First-principles data

| Formula | System | Method | Remark | Result |
|---|---|---|---|---|
| bare (0001)-oriented titanium surface | ordered monolayer of the carboxylic acid C5H10O2 (R-COOH → RCOO* + ½ H2, R = butyl), 3.85 × 10¹⁴ molecules/cm², 2 per cell | rev-vdW-DF2 | r2SCAN+rVV10's magnetism here may be an artefact; a carboxylate has bent over, and binds through its carbon too; without spin, though the layer may be magnetic | number of gauche defects in the tails 0 per cell; mean number of surface anchoring bonds 9 per molecule; mean O_ads–Ti_surf bond length 2.11 Å; mean C_ads–Ti_surf bond length 2.39 Å |
| Si(111), with one OH on each top Si atom | ordered monolayer of the silanetriol C10H7F17O3Si (O-H* + R-Si(OH)3 → O-Si(OH)2R* + H2O, R = 1H,1H,2H,2H-perfluorodecyl), 2.61 molecules per nm², 1 per cell | rev-vdW-DF2 | the silanes aren't cross-linked | number of gauche defects in the tails 0 per cell; mean number of surface anchoring bonds 1 per molecule; Si_ads–O_surf bond distance 1.62 Å |
| bare (0001)-oriented rhenium surface | ordered monolayer of the amine C12H27N (R-NH2 → RNH2*, R = dodecyl), 4.36 × 10¹⁴ molecules/cm², 2 per cell | rev-vdW-DF2 | - | number of gauche defects in the tails 0 per cell; mean number of surface anchoring bonds 1 per molecule; mean N_ads–Re_surf bond length 2.30 Å |
| bare monoclinic ZrO2(001) | ordered monolayer of the thiol C10H5F17S (R-SH → RS* + H*, R = 1H,1H,2H,2H-perfluorodecyl, H* on a surface anion), 1.86 molecules per nm², 1 per cell | rev-vdW-DF2 | - | number of gauche defects in the tails 0 per cell; mean number of surface anchoring bonds 2 per molecule; mean S_ads–Zr_surf bond length 2.75 Å |